DFT results

r2SCAN predicts that LaNiCuAl (R3m, #160) has an elastic constant (C11) of 160 GPa, an elastic constant (C12) of 59.7 GPa, an elastic constant (C13) of 52.5 GPa, an elastic constant (C33) of 110 GPa, an elastic constant (C44) of 22.1 GPa and an elastic constant (C14) of -7.6 GPa. r2SCAN+rVV10 gives KCu2OsBr8 (P-1) a magnetic moment of 0.00 μB/atom. r2SCAN+U predicts that LaTiSi$_2$O$_7$ (C2, #5) has a hole mass (at 26° from [101]) of 20 m_e and a hole mass (along b) of 38 m_e. r2SCAN+rVV10 predicts that C12H10N4O2 (C2/c) has a hole mass (normal to the bc plane) of 5.6 m_e, a hole mass (along b) of 5.9 m_e and a hole mass (along c) of 42 m_e.